Pb3B3O10N (Pnma), on the r2SCAN structure by G0W0 from PBE -> calculated band gap 5.57 eV
α-InCuSe2, on the r2SCAN structure by HLE17 -> calculated least direct gap 0.32 eV [expt.: band gap = 0.99 eV (chalcopyrite)]